Calculated properties

alpha-quartz SiO2 (P3221), Al on Si's site, charge -1, C2 symmetry by PBEsol at r²SCAN's lattice => mean separation of the defect's aluminum atom from 4 neighbouring oxygen atoms 1.740 angstrom
HfSiO4 (I41/amd), point defect Al_Si, charge -1, D2d symmetry by PBEsol at r²SCAN's lattice => mean separation of the defect's aluminum atom from 4 neighbouring oxygen atoms 1.731 angstrom